DFT results

[HSE06 hybrid DFT] FeNbO4 (Cmmm) (remark: not the ground state): B0 = 211 GPa
[DFT (PBEsol)] rhombohedral La6TeS12 (R-3, #148): B0 = 60 GPa
[PET-OMAD-S (machine-learned potential)] Ge3HfO8 (P2/m): B0 = 224 GPa
[PET-OMat-S (machine-learned potential)] HfTiMoPd (F-43m): B0 = 162 GPa
[DFT (PBEsol)] AgCu2GaS4 (I-42m): B0 = 85 GPa
[PET-OMat-S+D3(BJ) (machine-learned potential)] Al3GaS6 (P1): B0 = 39 GPa
[PET-OMAD-S (machine-learned potential)] rhombohedral Cd3MgS2Te2 (R3m, #160): B0 = 46 GPa
[HSEsol] Ti2ZnGa (P4/mmm): B0 = 132 GPa
[MACE-MPA-0 (machine-learned potential)] tetragonal Ti2MoNbRu4 (P4/mmm, #123): B0 = 223 GPa
[DFT (PBEsol)] tetragonal LiZnSbO4 (I-4, #82): B0 = 45 GPa
[PET-OMAD-S (machine-learned potential)] orthorhombic TaZrN2 (Pmc21, #26): B0 = 207 GPa
[HSE06 hybrid DFT] Ba4Cu (Pm-3m): B0 = 12 GPa